Computed values

a-SiO2 terminated by OH at an areal density of 4.1 nm⁻², band of the Si-O stretch of OH bonded to Hf and Si (one mode per cell) at the reacting site before the step O-H* + O-Hf(OMe)3* → (O)2Hf(OMe)2* + MeOH (earlier: Hf(OMe)4 monomer binds at O-H and loses OMe as MeOH), cell area 1.5 nm² by rev-vdW-DF2 (remark: such values missed their lab check in r2SCAN+rVV10; one small patch, and a learned potential made the glass) → harmonic wavenumber 833 cm-1